DFT results

r²SCAN-D4/SMD//B3LYP-D4 predicts that the cleavage of the Ge–O bond by aqueous OH⁻ in the Ge(OH)-OGeOH cluster model of GeO (3 additional explicit water molecules, 1 M etchant, associative mechanism) (remark: this method missed its lab check) has a Gibbs energy of the reactant complex relative to the separated reactants (25 °C) of 7.1 kJ/mol, a Gibbs energy of the first transition state relative to the separated reactants (Ge-O forms and H transfer, 25 °C) of 7.6 kJ/mol, a Gibbs energy of the first intermediate relative to the separated reactants (adduct, 25 °C) of -60.2 kJ/mol, a Gibbs energy of the second transition state relative to the separated reactants (2 H transfers, 25 °C) of -13.0 kJ/mol, a Gibbs energy of the second intermediate relative to the separated reactants (adduct, 25 °C) of -19.7 kJ/mol and a Gibbs energy of the third transition state relative to the separated reactants (Ge-O breaks, 25 °C) of 9.7 kJ/mol.

ωB97M-V/SMD//B3LYP-D4 predicts that aqueous Ge-O scission with HF as the etching species (Ge(OH)$_3$-OSiH$_3$ cluster for SiGe oxide) (no additional explicit waters, 1 M etchant, associative pathway) (remark: this method missed its lab check) has an electronic energy of the reactant complex relative to the separated reactants of -29.1 kJ/mol, an electronic energy of the first transition state relative to the separated reactants (Ge-F forms and H transfer) of 25.4 kJ/mol, an electronic energy of the first intermediate relative to the separated reactants (adduct) of -59.5 kJ/mol, an electronic energy of the second transition state relative to the separated reactants (H transfer) of 29.4 kJ/mol, an electronic energy of the second intermediate relative to the separated reactants (adduct) of -40.4 kJ/mol and an electronic energy of the third transition state relative to the separated reactants (Ge-O breaks) of -33.5 kJ/mol.

rev-vdW-DF2 predicts that CH$_3$ on the Ni-terminated (100) surface of δ-Ni$_2$Si (axes b < a < c) bearing 5.7 Cl atoms per nm² (1.05 nm² surface supercell) has a net Bader charge on the adsorbate of -0.50 e, a work function change on adsorption of -0.29 eV and a highest harmonic wavenumber of the adsorbate of 3038 cm-1.

DD-PBE0 on HSE06 geometries predicts that a C$_{O}$-Zn$_{Al}$ pair in α-Al$_2$O$_3$ (charge 0, spin 1/2, about C1 symmetry, nucleus: Al with 5 O at 1.80 to 2.03 Å and 1 C at 2.00 Å, 2.0 Å from the atom with the most spin) (remark: this charge is never the stable one; the sign means little, as η is near 1) has a quadrupole coupling eQVzz/h of ²⁷Al of 6.35 MHz.

RPBE//rev-vdW-DF2 predicts that surface-bound CH$_3$N(CH$_3$)CH$_2$CHNCH$_3$ on aluminum-terminated Ni$_2$Al$_3$(10$\bar{1}$1) (remark: the same calculation in rev-vdW-DF2 missed its lab check) has an adsorption energy (negative if bound) of -1.58 eV and a formation energy (against CH4(g), NH3(g) and H2(g)) of 5.39 eV.

r²SCAN+rVV10 on rescaled PBEsol geometries predicts that the {100}-microfaceted close-packed step (A step) on the (111) surface of Ni (Fm$\bar{3}$m) (no reconstruction, monolayer-high) (remark: not checked against measurements; not resolved from the numerical error) has a step-step repulsion coefficient A (in an energy per length of A/w² for terraces of width w) of 55 meV Å.

rev-vdW-DF2 gives Sb_4 on single-layer MoTe$_2$ (most stable configuration found, no reaction with the surface) (remark: the same calculation in r2SCAN+rVV10 missed its lab check) a binding energy per atom against isolated adatoms (positive if bound) of 1.99 eV, an energy to detach one atom as an isolated adatom of 3.26 eV, a binding energy per atom against free atoms (positive if bound) of 2.56 eV and an energy to split into adsorbed clusters of 2 and 2 atoms of 2.85 eV.

hybrid DFT (HSE06) gives a Ba$_{Hf}$-Zr$_{Hf}$ pair in monoclinic HfO$_2$ (P2$_1$/c) (charge -1, spin 1/2, about C1 symmetry, nucleus: Ba with 8 O at 2.38 to 3.28 Å, part of the defect, 4.43 Å from the atom with the most spin) (remark: this charge is never the stable one; the isotropic part lacks core polarization) a principal ¹³⁷Ba hyperfine value (smallest in size) of 59.8 MHz, a principal ¹³⁷Ba hyperfine value (middle in size) of 60.2 MHz and a principal ¹³⁷Ba hyperfine value (largest in size) of 145 MHz.

optB88-vdW//rev-vdW-DF2 predicts that the reaction SiH2Cl2* → SiHCl2* + H* on Si-terminated IrSi(011) (axes b < a < c) precovered with 4.4 PF3 per nm² (1.57 nm² surface supercell) (remark: the same calculation in rev-vdW-DF2 missed its lab check on clean surfaces' barriers) has an activation barrier from the adsorbed reactant of 0.68 eV, a reverse activation barrier from the separately adsorbed products of 0.63 eV, an energy of the transition state relative to the gas-phase reactant of 0.22 eV and an energy of the transition state less that on the clean surface, both relative to the gas of 0.61 eV.

r²SCAN+rVV10 predicts that a 3-atom Ir cluster on bare Si(100), with buckled dimers (p(2×2)) (lowest form found, including any reaction with the surface) (remark: this method missed its lab check; an atom lies within the surface; the lowest form lies wholly beneath the top layer; it reacts with the surface, and a lower structure may well be missing) has a binding energy per atom against isolated adatoms (positive if bound) of 0.32 eV and an energy per atom relative to the bulk metal of -0.15 eV.

ωB97X-D3(BJ) predicts that the pre-reactive complex for gas-phase ligand exchange between HfH$_3$Cl and BH$_3$ to form HfH$_4$ and BH$_2$Cl (2S+1 = 1) has a H-B Mayer bond order (additional bond between the two reactants) of 0.67 and a total Hirshfeld charge on the first reactant's atoms of 0.13 e.

rev-vdW-DF2//r²SCAN+rVV10 gives the reaction OH* + H* → H2O(g) (recombinative desorption) at two neighbouring top atoms (In-OH and In-H) on H-precovered InN(0001), reaction site excepted (H coverage of 3/4 monolayer, surface supercell of 1.30 nm²) (remark: not checked against measurements; a structure isn't fully relaxed; its electronic state is in doubt; the surface rearranged as it relaxed) a reaction energy (to the adsorbed products, before desorption) of 0.17 eV and a desorption energy of the gaseous product of 0.83 eV.

DD-PBE0 + transition-state theory with r²SCAN prefactors gives interstitial H in amorphous In2O3 (in cells of 150 atoms) (mean over samples) (remark: a learned potential made the glass; the activation energy is too high, to judge by measurements on In-Ga-Zn oxides) a log10 of the defect's diffusivity in cm²/s (charge +1, at 100 °C) of -18.5, a log10 of the defect's diffusivity in cm²/s (charge +1, at 200 °C) of -14.9, a log10 of the defect's diffusivity in cm²/s (charge +1, at 300 °C) of -12.5 and a log10 of the defect's diffusivity in cm²/s (charge +1, at 400 °C) of -10.9.

rev-vdW-DF2 predicts that Al(CH3) adsorbed on Al/Ni-terminated NiAl(110) precovered with 5.3 Al(CH3) per nm² (0.94 nm² cell) (remark: this method missed its lab check on clean surfaces) has a formation energy (against Al(s), CH4(g) and H2(g)) of -0.36 eV and a change in adsorption energy from the clean surface (positive if weaker) of -0.05 eV.

TASK predicts that interstitial O near the interface of SiO2 on 4H-SiC(1-100) (0.1 Å into the amorphous SiO2 from interface 2, bonded to 3 Si at charge +2, bonded to 2 Si at charge -2) (remark: one site in one model; a metastable level in HSE06; its rebonding leaves an atom further out short of a bond; the same calculation in HSE06 missed its lab check) has a transition level above valence band of 4H-SiC (0/-1) of 2.60 eV.

LAK with a full core hole on r²SCAN geometries predicts that a random O atom in amorphous In-Ga-Zn oxide (In:Ga:Zn = 1:4:1) (defect-free) (remark: such values missed their lab check; a learned potential made the glass) has a centroid of the O K-edge absorption (over 528 to 548 eV, with 1 eV broadening, calibrated to ZnO's measured peak, highest of 64 sites) of 539.42 eV, a scatter (1σ) of the centroid of the O K-edge absorption (over 64 sites) of 0.25 eV, a centroid of the O K-edge absorption (over 528 to 548 eV, with 1 eV broadening, calibrated to ZnO's measured peak, mean over the 12 sites where it's bonded to 2 Ga and 1 Zn) of 538.69 eV, a centroid of the O K-edge absorption (over 528 to 548 eV, with 1 eV broadening, calibrated to ZnO's measured peak, mean over the 14 sites where it's bonded to 3 Ga) of 538.86 eV, a centroid of the O K-edge absorption (over 528 to 548 eV, with 1 eV broadening, calibrated to ZnO's measured peak, mean over the 3 sites where it's bonded to 3 Ga and 1 Zn) of 538.74 eV and a centroid of the O K-edge absorption (over 528 to 548 eV, with 1 eV broadening, calibrated to ZnO's measured peak, mean over the 15 sites where it's bonded to 1 In and 2 Ga) of 538.64 eV.

r²SCAN+rVV10 predicts that a wurtzite-phase ZnO(0001) film with top and bottom MoSi$_2$(110) electrodes shorted together (8 cation planes thick, tetragonal MoSi2 strained to fit the film, abrupt single-domain model, at the interface that the polarization points toward) (remark: not checked against measurements; the electrode is strained by up to 5.6%) has a distance from the film's outermost cations to the electrode's first plane of 2.53 Å, a buckling of the electrode's first plane of 0.43 Å, a Bader charge of the nearer half of the electrode of -0.68 e/nm², a mean Bader charge of the film's outermost O of -1.25 e and a greatest height of the film's O beyond its outermost cations of -0.65 Å.

DFT (r2SCAN) predicts that a Zn atom (bonded to 3 O; 3.67 Å from the defect) at an O vacancy holding one H (charge +1; as H on metal; the missing O was bonded to 3 Ga; nearest metals Ga at 1.8 Å, Ga at 1.9 Å, Ga at 2.5 Å, Zn at 3.4 Å and Zn at 3.6 Å) in amorphous Ga-Zn mixed oxide with a molar Ga-to-Zn ratio of 1:2 (remark: such values missed their lab check; a learned potential made the glass; includes a lasting rearrangement of the glass) has a quadrupole coupling C_Q of ⁶⁷Zn of 48.6 MHz and a field-gradient asymmetry η of 0.51.

r²SCAN+rVV10 predicts that a short-circuited Mo(110)/HfO$_2$(001)/Mo(110) capacitor with a polar Pca2_1 film (8 cation planes thick, bcc Mo strained to fit the film, abrupt single-domain model, polarization counted from cubic fluorite, with 1/2 O removed for each outermost cation at its top interface, polarized away from the top interface, planes counted from the interface that the polarization points away from) (remark: not checked against measurements) has a mean cation Bader charge in cation plane 1 of 2.28 e, a mean cation Bader charge in cation plane 2 of 2.65 e, a mean cation Bader charge in cation plane 3 of 2.65 e, a mean cation Bader charge in cation plane 4 of 2.65 e, a mean cation Bader charge in cation plane 5 of 2.65 e and a mean cation Bader charge in cation plane 6 of 2.66 e.

HSE06 on r²SCAN geometries predicts that a Ga atom (with a share of the trapped electrons; neighbours O at 1.89, 1.89 and 1.95 Å; nearest metal Ga at 2.64 Å; 1.67 Å from the defect) at an O vacancy (charge 0; the missing O was bonded to 3 Ga; nearest metals Ga at 1.6 Å, Ga at 1.7 Å, Ga at 2.4 Å, Zn at 3.0 Å and Zn at 3.4 Å) in amorphous Ga-Zn mixed oxide with a molar Ga-to-Zn ratio of 1:1 (remark: such values missed their lab check; a learned potential made the glass) has a quadrupole coupling C_Q of ⁷¹Ga of -17.0 MHz and a field-gradient asymmetry η of 0.57.

DFT (r2SCAN) predicts that the metal atom (of those within 4 Å) whose 1s level changes most at interstitial H (charge +1) in amorphous mixed oxide of indium, gallium and zinc in the atomic proportions 1:2:1 (remark: such values missed their lab check, which had only other elements; a learned potential made the glass; some sites include a lasting rearrangement of the glass) has a size of the quadrupole coupling C_Q of ¹¹⁵In (mean over 10 sites where that is In) of 240 MHz, a size of the quadrupole coupling C_Q of ¹¹⁵In (lowest of 10 sites where that is In) of 147 MHz, a size of the quadrupole coupling C_Q of ¹¹⁵In (highest of 10 sites where that is In) of 402 MHz, a scatter (1σ) of the size of the quadrupole coupling C_Q of ¹¹⁵In (over 10 sites where that is In) of 74 MHz, a size of the quadrupole coupling C_Q of ¹¹⁵In (mean over the 4 sites where it's bonded to 5 O) of 253 MHz and a size of the quadrupole coupling C_Q of ¹¹⁵In (mean over the 5 sites where it's bonded to 6 O) of 239 MHz.

ωB97M-V//r²SCAN+rVV10 gives the reaction O-Sb(NMe2)2* + H2O → O-Sb(NMe2)(OH)* + HNMe2 (co-reactant's ligand exchange; following O-H* + Sb(NMe2)3 → O-Sb(NMe2)2* + HNMe2; the grafted Sb is bonded to one O of the surface) on α-cristobalite SiO2(101) with 4.9 single silanols per nm² (1.63 nm² cell) (remark: r2SCAN+rVV10 missed its lab check on barriers; a higher saddle may lie on the way; the saddle covers only a later part of the step) an activation barrier (from the adsorbed state) of 0.52 eV and a transition-state energy (relative to the separated reactants) of -0.12 eV.

DFT (r2SCAN) predicts that the (100) face of CdSe (F$\bar{4}$3m) (18.4 Å slab model cleaved between layers separated by 1.53 Å to expose selenium and cadmium on opposite faces, atomic positions optimized in the 1×1 cell) (remark: may depend on the slab's thickness) has a work function (on the side cut with Se outermost) of 6.47 eV and a work function (on the side cut with Cd outermost) of 3.77 eV.

r²SCAN+rVV10 gives the reaction Zr-O + HBr → Zr-Br + H-O of one molecule with one Zr-O bond in a-Zr$_2$Al$_2$O$_7$ (one Zr–O bond (2.15 Å, chosen for a low saddle-point energy), Zr under attack 7-fold coordinated by O, leaving O shared by 2 Al and 1 Zr at 103° and 129° to the bond) (remark: a learned potential made the glass; the molecule splits at another bond first; the attacked bond doesn't fully break) a computed gap of the cell at Γ (in the product) of 3.73 eV.

rev-vdW-DF2 gives the bond-breaking step CH$_3$N(CH$_2$)CH$_2$CH(CH$_3$)O* → CH$_3$NCH$_2$CH(CH$_3$)O* + CH$_2$* on the Al/Cu-terminated (101) slab of θ-CuAl$_2$ (remark: not checked against measurements; the surface itself rearranges) a reaction energy (each species adsorbed separately) of -0.29 eV.

transition-state theory on rev-vdW-DF2//r²SCAN+rVV10 gives the etch step (*Ge)2(*GeBr)GeBr + H2O(g) + H2O(g) → (*Ge)2(*GeBr)Ge(OH) + HBr(g) + H2O(g) (H2O replacing Br, with a second H2O as the proton's relay) on Ge(100)-(2×1), with one Br on each dimer atom (1.28 nm² cell) (remark: r2SCAN+rVV10 missed its lab check on barriers; the products lie above the transition state; the saddle may be that of another motion) a log10 of the rate constant of crossing the barrier in s⁻¹ (from the adsorbed state, 25 °C) of -5.1, a log10 of the rate constant of crossing the barrier in s⁻¹ (from the adsorbed state, 250 °C) of 1.8 and a log10 of the rate constant of crossing the barrier in s⁻¹ (from the adsorbed state, 600 °C) of 5.4.

RPBE on rescaled r²SCAN geometries predicts that the point defect B$_{i}$ in V$_2$N (P$\bar{3}$1m) (in 1 bar B$_2$H$_6$ + 1 bar H$_2$, provided no compound precipitates) (remark: not checked against measurements; the lowest interstitial has a host atom off its site, which may take a high barrier to reach; in the undisturbed crystal it would dissolve less, bind to vacancies more strongly and perhaps move faster) has a log10 of the solubility in B atoms per host atom (100 °C) of -3.3.

PBEsol on r²SCAN+rVV10 geometries predicts that a short-circuited RuO$_2$(100)/Hf$_{0.5}$Zr$_{0.5}$O$_2$(001)/RuO$_2$(100) capacitor with a polar Pca2_1 film and O-terminated electrodes (8 cation planes thick, ordered alloy, rutile RuO2 strained to fit the film, abrupt single-domain model, polarization counted from cubic fluorite, with 1/2 O added and 1/2 H added for each outermost cation at its top interface, polarized toward the top interface) (remark: not checked against measurements; an energy is sensitive to spin; the reference film became distorted at an interface; includes any change in the interface's reconstruction) has an energy change from the stoichiometric interface (relative to O2 and H2 at 0 K, uncorrected) of -2.18 eV per OH added.

DFT (r2SCAN) gives the point defect Pb$_{Mg}$ in rock-salt MgO (charge state +2) a displacement of Pb from the lattice site of 0.00 Å.

rev-vdW-DF2 predicts that an ordered monolayer of the thiol C6H5F9S (R-SH → RS* + ½ H2, R = 1H,1H,2H,2H-perfluorohexyl) on Ta(110) (clean surface) (2-molecule cell, 3.72 molecules/nm²) (remark: this kind of calculation missed its lab check; such changes were mostly too negative) has a change in work function on coating of -0.47 eV.

RPBE ΔSCF on r²SCAN+rVV10 geometries predicts that a C atom (in C8H10O2Ru; bonded to 3 H and C; one of 2 alike) of the adsorbed product of the step Ru(dmbd)(CO)3 → Ru(dmbd)(CO)2* + CO* (dmbd = 2,3-dimethylbutadiene) on adsorbate-free W (110) facet (surface concentration Γ = 0.88 nm⁻²) (remark: its lab check passed, but had no case like this; the product may have lower forms) has a core-level C 1s binding energy (from the Fermi level, calibrated to one measured line) of 284.58 eV.

ωB97M-V/SMD//B3LYP-D4 with no outer waters gives the reaction [Ag(C$_2$O$_4$)(H$_2$O)$_2$]⁻(aq) + C$_2$O$_4$²⁻(aq) ⇌ [Ag(C$_2$O$_4$)$_2$]³⁻(aq) + 2 H$_2$O (ligand, in any protonation state: oxalate) (remark: this method missed its lab check; the method's mean absolute error on like measurements is 9.3 log units) a log10 of the binding constant at 25 °C of 3.5 and a standard Gibbs energy of reaction at 25 °C of -19.8 kJ/mol.